With r²SCAN, we obtain for Sn on Ga's site next to a vacancy of Ga in wurtzite GaN in P63mc (net spin 2 μB at charge 0 and 1 μB at charge -1) a configuration-coordinate difference ΔQ between the q = 0 and q = -1 equilibrium geometries of 1.45 amu^½ Å and a maximum ionic displacement between the 0 and -1 charge states of 0.09 angstrom. With RPBE, we obtain for Al_Si in titanium disilicide (TiSi2) in Cmcm, no. 63 (4c Si position, closest atom Si at 2.38 Å) (remark: not checked against measurements) a relative formation energy of Al (most stable site = 0) under extreme Ti-rich conditions, at which a native defect forms at no energy cost of 0.15 eV, a relative formation energy of Al (most stable site = 0) under extreme Si-rich conditions, at which a native defect forms at no energy cost of 0.15 eV and a formation energy above that of the most favorable Al site, for chemical potentials at the middle of their allowed range of 0.15 eV. With binary-encounter-Bethe (BEB) theory on Hartree-Fock orbitals with an ωB97M-V threshold, we obtain for gaseous Ir(thd) (name: (2,2,6,6-tetramethyl-3,5-heptanedionato)iridium) (remark: not checked against measurements; Hartree-Fock's electronic state may differ from DFT's) a total ionization cross section at an incident electron energy of 8 eV of 0.396 Å², a total ionization cross section at an incident electron energy of 10 eV of 1.42 Å², a total ionization cross section at an incident electron energy of 12 eV of 2.85 Å², a total ionization cross section at an incident electron energy of 15 eV of 5.82 Å², a total ionization cross section at an incident electron energy of 20 eV of 13.1 Å² and a total ionization cross section at an incident electron energy of 30 eV of 24.2 Å². With r²SCAN-D4/SMD//B3LYP-D4 with no outer waters, we obtain for the reaction [In(H2O)6]³⁺ + C2H4N4 ⇌ [In(C2H4N4)(H2O)5]³⁺ + H2O in aqueous solution (ligand, in any protonation state: 3-amino-1,2,4-triazole) (remark: the same calculation in ωB97M-V/SMD missed its lab check; the method's mean absolute error on like measurements is 8.8 log units) a log₁₀ K_bind (25 °C) of 4.4.